[HSE06 on r²SCAN+rVV10 geometries] rock-salt Al0.67Sc0.33N co-doped with 8.33 at.% Mg and 8.33 at.% Ti (cation basis), zero pressure, one Al24Sc16Ti4Mg4N48 SQS (remark: not checked against measurements): ΔE_VBM with respect to the wurtzite phase (aligned at anion sites) = 0.72 eV, shift of the conduction band minimum from its wurtzite-phase value, referenced to the anions = -0.70 eV
[optB88-vdW//rev-vdW-DF2] decomposition of adsorbed Al(N(CH3)2)Cl2 to adsorbed AlCl2 and N(CH3)2 fragments on the Al-terminated (110) surface of γ-TiAl (remark: the same calculation in rev-vdW-DF2 missed its lab check): activation energy from the adsorbed reactant = 0.94 eV, transition-state level on the energy profile, with the gas-phase reactant as zero = -1.53 eV